Formula, System, Functional, Remark, Bond length O-Ga [Å], Bond length O-In [Å], Bond length O-Ta (to the adsorbate) [Å]
amorphous InGaZnO4 with 6.9 OH per nm², "surface O atom (bonded to Ga and In, and to Ta of the adsorbate; 0.6 Å below the adsorbate-free surface's top heavy atom) beside the adsorbed product of the step O-H* + O-Ta(NMe2)4* → (O)2Ta(NMe2)3* + HNMe2 (earlier: Ta(NMe2)5 binds at O-H and loses NMe2 as HNMe2), coverage 0.86 per nm²", r²SCAN+rVV10, "one small patch, and a learned potential made the glass; the surface is metastable, as it has a lower form; the product may have lower forms", 1.92, 2.11, 1.99